Crystal  Symmetry  Case  Functional  N(E) within ~0.4 eV of EF [states/eV per atom]
Co9WTa2  P4/mmm  -  r2SCAN+rVV10  0.758
GaTi2C MAX phase  P6_3/mmc  point defect In_{Ti}, 1 in 16  MS1  0.347
MoV10  C2/m  -  DFT-PBEsol  1.472
Al2IrLa  R3m  point defect Co_{Ir}, 1 in 16  HSEsol  0.541